DFT results

When Cu3O2(O2) (C2/c) is calculated with r2SCAN+U+rVV10, the maximum atomic magnetic moment μ_max is 0.63 μB, the magnetization is 0.00 T and the energy of the lowest non-ferromagnetic order relative to the ferromagnetic state is -47.3 meV per magnetic atom.